- In4AsP3 (I-42m): HSE06 theoretical band gap Eg 1.16 eV
- rubidium iron oxide (RbFeO3) (Pnma, no. 62): r2SCAN+U theoretical minimum direct energy gap 1.07 eV